Computed values

| crystal | space group | case | method | remark | result |
|---|---|---|---|---|---|
| cubic SnTiBa2O6 | Fm-3m | P_O defect, 1 in 24 | HLE17 | - | net spin moment of the cell 1 μB; largest spin moment on one atom 0.421 μB |
| monoclinic Ni2CoNaO6 | C2/m | F_O defect (site 1 of 2), 1 in 30 | GGA-PBEsol | - | net spin moment of the cell 1 μB; largest spin moment on one atom 0.373 μB |
| VMoWSe6 | - | Va_Se⁰ defect (next to 1 V and 2 W) in a sheet, 27-atom cell | BEEF-vdW | - | net spin moment of the cell 3 μB; largest spin moment on one atom 1.179 μB |
| double perovskite lanthanum zinc titanate | - | Cl_O defect (site 3 of 3), 1 in 24 | GGA-PBEsol | - | net spin moment of the cell 1 μB; largest spin moment on one atom 0.195 μB |
| scheelite-type lithium scandium tetrafluoride | - | O_F defect, 1 in 16 | SCAN+rVV10 | - | net spin moment of the cell 1 μB; largest spin moment on one atom 0.744 μB |
| trigonal Zn2Cd6S2AsSe5 | P3m1 | far pair | r²SCAN | doubtful: the moment doesn't fit the electron count, so bands are partly filled on this k-mesh | net spin moment of the cell 1.556 μB; largest spin moment on one atom 0.281 μB |
| monoclinic NbTaK2O6 | Cm | Ti_Nb defect, 1 in 4 | r2SCAN+D3(BJ) | doubtful: the moment doesn't fit the electron count, so bands are partly filled on this k-mesh | net spin moment of the cell 0.653 μB; largest spin moment on one atom 0.063 μB |
| beta-gallium(II) selenide | - | W_Ga defect, 1 in 16 | r2SCAN+D3(BJ) | - | net spin moment of the cell 1 μB; largest spin moment on one atom 0.702 μB |
| trigonal TiBaAs2O8 | P-3 | Va_As⁰ defect, 36-atom cell | r²SCAN | - | net spin moment of the cell 1 μB; largest spin moment on one atom 0.330 μB |
| tetragonal NbCs2SBr5 | I4mm | Br_S⁰ defect, 36-atom cell | LDA | - | net spin moment of the cell 0.940 μB; largest spin moment on one atom 0.639 μB |
| rutile germanium oxide | P4_2/mnm | Ir_Ge defect, 1 in 8 | mBEEF | - | net spin moment of the cell 1 μB; largest spin moment on one atom 0.662 μB |
| rhombohedral SnS2 (tin(IV) sulfide) | R-3m | Ag_Sn defect (site 1 of 2), 1 in 12 | rVV10 | doubtful: the moment doesn't fit the electron count, so bands are partly filled on this k-mesh | net spin moment of the cell 0.778 μB; largest spin moment on one atom 0.135 μB |
| rhombohedral ULiO3 | R3c | Na_Li defect, 1 in 8 | GGA-PBEsol | - | net spin moment of the cell 8 μB; largest spin moment on one atom 0.848 μB |
| ZnAl2O4 spinel | Fd-3m | As substituting for Zn, 1 in 4 | r²SCAN | - | net spin moment of the cell 1 μB; largest spin moment on one atom 0.281 μB |
| monoclinic HfAsO4F | C2/m | Va_F⁰ defect, 28-atom cell | r2SCAN+D3(BJ) | - | net spin moment of the cell 1 μB; largest spin moment on one atom 0.174 μB |
| Rb5SrK2Zn4Ge4 | P1 | close pair | r2SCAN+rVV10 | doubtful | net spin moment of the cell 0.000 μB |
| BaZrSiO5 | C2/c | Lu substituting for Ba, 1 in 4 | r²SCAN | - | net spin moment of the cell 1 μB; largest spin moment on one atom 0.187 μB |
| TaFePt14 | P4/mmm | neutral O interstitial, 32-atom cell | HSE06 | - | net spin moment of the cell 13.26 μB; largest spin moment on one atom 3.819 μB |
| triclinic In4Sr2O7N | P1 | close pair | vdW-DF-C09 | - | net spin moment of the cell 2 μB; largest spin moment on one atom 0.718 μB |
| GaAl2As2Sb | P1 | neutral Ga-on-As antisite (site 2 of 4), 48-atom cell | DD-r2SCANH | doubtful | net spin moment of the cell 2 μB |
| KSe | P-62m | neutral K vacancy (site 1 of 2), 36-atom cell | DD-r2SCANH | doubtful | net spin moment of the cell 1 μB |
| orthorhombic Zn2CdS2Te | Imm2 | Cu_Zn defect, 25% Cu | LDA | doubtful | net spin moment of the cell 0.001 μB; largest spin moment on one atom 0.000 μB |
| orthorhombic AlZnNO | Pmc2_1 | As_O defect, 1 in 8 | r2SCAN+rVV10 | - | net spin moment of the cell 1 μB; largest spin moment on one atom 0.304 μB |
| CrSeBr | P3m1 | neutral Cr vacancy, 27-atom cell | r²SCAN | doubtful | net spin moment of the cell 21 μB; largest spin moment on one atom 3.188 μB |